Simulation summary

Crystal  System  Theory  Remark  Result
chlorine-functionalized SiO₂(101) in the α-cristobalite phase with 4.9 Cl per nm²  reaction Cl* + aniline → NHPh* + HCl, A = 1.63 nm² per cell  r²SCAN+rVV10  -  length of the new N-Si bond in the product 1.69 Å
dimerized Si(100)-(2×1) surface saturated with one H atom per dimer atom  reaction Mo(MeCp)(CO)2(NO) → MoC8H7NO3* (in which the surface's Si-Si bond parts; Mo(MeCp)(CO)2(NO) = dicarbonyl(methylcyclopentadienyl)(nitrosyl)molybdenum), A = 1.18 nm² per cell  r²SCAN+rVV10  other bonds change too  length of the new N-Si bond in the product (shorter of two) 1.81 Å; length of the new N-Si bond in the product (longer of two) 1.82 Å
4H-SiC (112̄0) surface with the remaining sites H-covered  reaction NH3(g) → NH2* + H* (dissociative adsorption; NH2 goes to the Si atom and H to the C atom) at two bonded surface atoms (bare Si and bare C), A = 1.07 nm² per surface cell  r²SCAN+rVV10  -  N-Si bond length of the newly formed bond in the product 1.73 Å; H-C bond length of the newly formed bond in the product 1.10 Å